| Crystal | System | Method | Remark | O 1s BE shift vs. mean O BE of the defect-free film [eV] |
|---|---|---|---|---|
| amorphous Ga-Zn oxide (Ga:Zn = 2:1) | O atom (neighbours Ga at 1.86 Å (which has 4 O), Ga at 1.87 Å (4 O), Ga at 1.88 Å (4 O); 3.59 Å from the defect) at an O vacancy holding one H (charge +1; as H on metal; the missing O was bonded to 2 Ga and 1 Zn; nearest metals Zn at 1.7 Å, Ga at 1.8 Å, Ga at 3.1 Å, Ga at 3.3 Å and Ga at 3.3 Å) | HSE06 ΔSCF on r2SCAN geometries | not checked against measurements; a learned potential made the glass; without the cell's charged background, about 0.2 eV higher per unit of positive charge | 0.90 |